Simulation summary

| compound | space group | system | theory | remark | total magnetic moment per atom [μB per atom] |
|---|---|---|---|---|---|
| Mn<sub>3</sub>Ta<sub>2</sub>Hf | - | (110)-oriented slab, roughly 9 Å in thickness, outermost Mn sites occupied by Fe | HSE06 | - | 0.34 |
| MnY6As2 | No. 189 | (10-10) surface plane, 13.5 Å thin film | PBEsol | - | 0.03 |
| TbRu2P2 | I4/mmm | (100) surface, 6.0 Å film | PBEsol | - | 1.18 |
| RuPt3 | - | (110) film, about 10 Å thick ({100} on the underlying cubic axes), with Au for the outermost Pt | HSE06 | - | 0.54 |
| CuCo<sub>3</sub>AlTa | R3m | - | r2SCAN | - | 0.68 |
| W<sub>2</sub>Fe<sub>3</sub>V<sub>3</sub>Zr<sub>4</sub> | R-3m | - | PBEsol | - | 0.19 |
| NiPdF<sub>6</sub> | R-3 | (11-20) face, 7.4 Å slab | r2SCAN | - | 0.25 |
| Pd<sub>4</sub>NiCu<sub>5</sub>Rh<sub>2</sub> | I4mm | - | PBEsol | - | 0.16 |
| Ga<sub>2</sub>MnMg<sub>6</sub> | P-62m | (10-10) face, 13.9 Å slab | PBEsol | not the ground state | 0.36 |
| thallium nickelate | Pnma | (001) face, 7.8 Å slab | HSE06 | - | 0.20 |
| Al<sub>3</sub>MnSc<sub>3</sub>Si<sub>2</sub> | P-62m | - | LDA | not the ground state | 0.14 |
| Co2Ag2Cu | - | (001) film, about 11 Å thick (on the ordered crystal's own axes), with Ni for the outermost Ag | PBEsol | - | 0.82 |